{"formula": "(0001) Pt3Te8 surface", "sg": "R-3", "case": "3.6 Å thin film", "xc": "hybrid DFT (HSE06)", "remark": "doubtful", "electron affinity [eV]": 3.71}
{"formula": "(110) CaNbO4 surface", "sg": "P-1", "case": "11.2 Å thin film", "xc": "DFT (PBEsol)", "electron affinity [eV]": 3.04}
{"formula": "(11-20) ordered Mg0.5Hg0.5Te surface", "sg": "P3m1", "case": "9.2 Å thin film", "xc": "rev-vdW-DF2", "electron affinity [eV]": 4.20}
{"formula": "CdPSe2S", "sg": "C2/m", "case": "sheet, 1 layer", "xc": "DFT-LDA", "electron affinity [eV]": 4.32}